DFT results

Crystal  Symmetry  Case  Theory  Remark  net spin magnetisation per cell [μ_B]  Largest on-site spin moment [μ_B]
monoclinic F₆MgO₂V₂  C2, monoclinic  neutral native O interstitial (Oᵢ), calculated in a cell of 33 atoms  r²SCAN  -  6  0.930
tetragonal AlBaFO₄Sr₂  I4/mcm, tetragonal  Ge substituting for Al (GeAl), 1-in-4 replacement  MS0  -  1  0.211
rhombohedral As₂Cu₃Fr₃  R3̄m, rhombohedral  neutral vacancy on the As sublattice (VAs), calculated in a cell of 32 atoms  r²SCAN  -  1  0.052
monoclinic Be₅S₈Te₂Zn₅  Cm, monoclinic  Au substituting for Zn (AuZn) (site 3 of 5), 1-in-10 replacement  HSE  doubtful  0.000  0.197
Cd3Hg2ZnSe6  Pm  Sb substituting for Se (site 5 of 6), 1 in 12  r²SCAN  doubtful: the moment doesn't fit the electron count, so bands are partly filled on this k-mesh  0.778  0.208
rhombohedral CCr₂N₄Ti₃  R3m, rhombohedral  Sn substituting for Ti (SnTi) (site 3 of 3), 1-in-12 replacement  HSE  -  21.11  2.580
antifluorite CoLi₆O₄  -  N substituting for O (NO), 1-in-16 replacement  TASK  -  13  2.852
Zn3Ta2O8  C2/c  Pd substituting for Ta, 1 in 4  GGA-PBEsol  -  1  0.271
monoclinic InO₄Ta  -  Pt substituting for Ta (PtTa), 12.5% Pt doping  r²SCAN+D3(BJ)-ATM  -  1  0.327
cubic Cl₆Cs₂Os  Fm3̄m, cubic  neutral vacancy on the Os sublattice (VOs), calculated in a cell of 36 atoms  HSE  -  8  2.218
zinc-blende MgSe  -  Mn substituting for Mg (MnMg), 1-in-27 replacement  GGA-PBEsol  -  5  4.258
thortveitite-type O₇Si₂Y₂  -  Zn substituting for Si (ZnSi), 1-in-6 replacement  r²SCAN  -  2  0.474
galena (PbS)  Fm-3m  Ir substituting for Pb, 6.25% Ir  GGA-PBEsol  doubtful: the moment doesn't fit the electron count, so bands are partly filled on this k-mesh  0.556  0.118
monoclinic ordered Ga₀.₈₇₅Al₀.₁₂₅P  Pm, monoclinic  neutral vacancy on the Ga sublattice (VGa) (site 1 of 5), calculated in a cell of 32 atoms  PBEsol+D3(BJ)  doubtful: the moment doesn't fit the electron count, so bands are partly filled on this k-mesh  1.492  0.398
orthorhombic ZnGeN2  Pna21  Cu substituting for Zn, 1 in 8  r²SCAN+D3(BJ)-ATM  -  1  0.559
chalcopyrite CuAlS2  I-42d  Sn substituting for Cu, 1 in 10  LDA  doubtful  0.260  0.123